In2AsN in P4/mmm by DFT-PBEsol => energy of mixing from InN and InAs in the Fm-3m structure 433.5 meV/atom